Calculated properties

| Compound | Space group | System | Functional | Density of electronic states g(E) within roughly 0.4 eV on either side of the Fermi level [states/eV per atom] |
|---|---|---|---|---|
| AgCuIn4 | Cccm, #66 | Li on the Cu site (Li_Cu), 1 in every 6 substituted | DFT-PBEsol | 0.360 |